At the r²SCAN level, the (014) surface plane of DyTaN2 in Pnma shows a surface energy per unit area of 2.0 J m⁻².